GdI3 (R-3): theory against experiment

Formation energy
- calculated, r2SCAN+rVV10: -1.594 eV/atom
- expt.: -618 kJ/mol, or -1.6 eV/atom (formation enthalpy, hexagonal)
- expt.: -594.1 kJ/mol, or -1.539 eV/atom (formation enthalpy, 298.15 K)
- expt.: -594 kJ/mol, or -1.54 eV/atom (formation enthalpy, 298 K)